With HISS, we obtain for TiNiAl₂ (#63) (using the ScNiAl₂ cell parameters) a density of states within about 0.2 eV of the Fermi level of 0.466 states/eV per atom.